{"formula": "Fe3MnN4", "sg": "I-42m", "xc": "r2SCAN", "stiffness coefficient c11 [GPa]": 200, "stiffness coefficient c12 [GPa]": 139, "stiffness coefficient c13 [GPa]": 134, "stiffness coefficient c33 [GPa]": 218, "stiffness coefficient c44 [GPa]": 69.5, "stiffness coefficient c66 [GPa]": 70.6}